{"compound": "hydroxylated wurtzite ZnO(0001), with 5.6 bridging OH per nm²", "system": "Zn atom (in HOZn; bonded to O, and to 2 O of the surface) of the adsorbed product of the step O-ZnEt* + H2O → O-Zn(OH)* + C2H6 (earlier: ZnEt2 binds at O-H and loses Et as C2H6), coverage 0.92 per nm²", "method": "r2SCAN on r2SCAN+rVV10 geometries", "remark": "the slab has an unscreened polarization field; the product may have lower forms", "ground-state QTAIM charge of Zn [e]": 1.20, "final-state Bader charge of Zn, including the core-hole charge [e]": 1.77, "increase in the adsorbate's Bader electron population with the core hole (an overestimate of the charge transfer)": 0.39}
{"compound": "clean a-InGaZnO4 slab", "system": "surface Zn atom (bonded to 3 O, and to F of the adsorbate; 1.6 Å below the adsorbate-free surface's top heavy atom; one of 2 alike) beside reacted ClF3 (split into ClF2 (on In and O) and F (on Zn)), surface coverage 0.86 nm⁻²", "method": "r2SCAN on r2SCAN+rVV10 geometries", "remark": "one small patch, and a learned potential made the glass; other products may be lower", "ground-state QTAIM charge of Zn [e]": 1.34, "final-state Bader charge of Zn, including the core-hole charge [e]": 1.94, "spread of the Zn 2p3/2 initial-state shifts across like atoms (highest minus lowest) [eV]": 0.06}